Simulation summary

Ba3Ru2SnO9 [Cmmm]
functional: DFT-PBE
net magnetic moment μ: 0.28 μB/atom

CoNiIn2 [P4/mmm], +2% biaxial strain in the (100) plane
functional: DFT (LDA)
net magnetic moment μ: 0.07 μB/atom